DFT results

formula; symmetry; system; theory; result
CePd2Zn3; P6/mmm; -; PBEsol+SOC; "density of states within about 0.2 eV of the Fermi level 1.695 states/eV per atom; largest spin moment on one atom 0.574 μB; largest orbital moment on one atom, in size 0.438 μB"
Ti3Nb2Ru3; Cmmm; +3% shear strain between [010] and [100]; DFT-PBEsol; "density of states within about 0.2 eV of the Fermi level 0.699 states/eV per atom; energy relative to the unstrained cell 3.073 meV/atom; shear stress 2.169 GPa"
Ge2HgS2Te; P-3m1; at 3 GPa; DFT-PBEsol; density of states within about 0.2 eV of the Fermi level 0.187 states/eV per atom
Cu2SnP2; P-3m1; -; LAK; density of states within about 0.2 eV of the Fermi level 0.411 states/eV per atom
HfCrIr6; P4/mmm; -; r2SCAN-L; "density of states within about 0.2 eV of the Fermi level 0.695 states/eV per atom; spin polarisation near the Fermi level 28.57 %; largest spin moment on one atom 1.655 μB"
TiCr2; Fd-3m; at 12 GPa; DFT-PBEsol; density of states within about 0.2 eV of the Fermi level 0.525 states/eV per atom
FePd4Si2; R-3m; -; BLYP; "density of states within about 0.2 eV of the Fermi level 0.626 states/eV per atom; spin polarisation near the Fermi level -40.79 %; largest spin moment on one atom 2.667 μB"
Mg4IrNiIn2; P-6m2; on the lattice of Mg4IrPtIn2; DFT-HSE06; "density of states within about 0.2 eV of the Fermi level 0.461 states/eV per atom; shear modulus (Hill average) 26.48 GPa; Young's modulus (Hill average) 70.68 GPa; elastic constant C11 125.3 GPa; elastic constant C12 79.37 GPa; elastic constant C13 33.33 GPa"